Computed values

formula; space group; method; result
Rh3Ca2Si5; C2/c; r2SCAN; "PDOS(E_F) of calcium 3d orbitals per eV per atom of Ca 0.21; PDOS(E_F) of rhodium 4d orbitals per eV per atom of Rh 0.29; PDOS(E_F) of silicon 3p orbitals per eV per atom of Si 0.23"
C9H15NO7; Cc; r2SCAN+rVV10; "V_zz at the N nucleus 8.71 ×10²¹ V/m²; electric field gradient asymmetry η at the nitrogen nucleus 0.19; N quadrupolar coupling magnitude 4.30 MHz; highest N NQR frequency 3.43 MHz"
Fe2PaB6; Immm; r2SCAN; "plasma energy ħω_p 2.72 eV; Fermi velocity v_F (rms) 2.78 ×10⁵ m/s; product of resistivity and mean free path 20.0 ×10⁻¹⁶ Ω m²; lowest plasma frequency ω_p 2.66 eV; highest plasma frequency ω_p in any direction 2.75 eV; resistivity scaling figure of merit ρλ for the best axis 19.2 ×10⁻¹⁶ Ω m²"
CsAg2PS4; I222; r2SCAN+rVV10; "Bader volume averaged over Cs sites 33.5 Å³; Bader volume averaged over Ag sites 23.2 Å³; Bader volume averaged over P sites 10.6 Å³; Bader volume averaged over S sites 27.6 Å³"
Cs2MnRhH6; P-3m1; r2SCAN; enthalpy of formation -0.27 eV atom⁻¹
Sn6AgBa2; P-3m1; r2SCAN; "average partial charge on barium by Bader partitioning 1.22 e; average partial charge on silver by Bader partitioning -0.35 e; average partial charge on tin by Bader partitioning -0.35 e"
Gd(OH)S; P21/m; HSE06; theoretical E_g (direct) 4.16 eV
Pt8Pd2Mn; C2/m; r2SCAN; compression modulus 237 GPa